Calculations on a surface Ru atom (bonded to 9 Ru, and to Cl and Hf of the adsorbate; level with the adsorbate-free surface's top heavy atom) beside intact adsorbed HfCl4 on adsorbate-free Ru(0001) (surface concentration Γ = 0.99 nm⁻²) with r2SCAN+rVV10 yield a lower end of the Ru–Ru bond-length range of 2.58 Å, a largest bonded Ru–Ru distance of 2.82 Å, an interatomic distance of the Ru-Cl bond (substrate to adsorbate) of 2.45 Å and an interatomic distance of the Ru-Hf bond (substrate to adsorbate) of 3.05 Å.